First-principles data

| formula | space group | system | method | thermopower at 900 K for a doping level of 1e+18 cm⁻³ [μV/K] | thermopower at 900 K for a doping level of 1e+19 cm⁻³ [μV/K] | thermopower at 900 K for a doping level of 1e+20 cm⁻³ [μV/K] |
|---|---|---|---|---|---|---|
| monoclinic Li2SnO3 | C2/c | mobile electrons | HSE06 with spin–orbit coupling | -532 | -336 | -154 |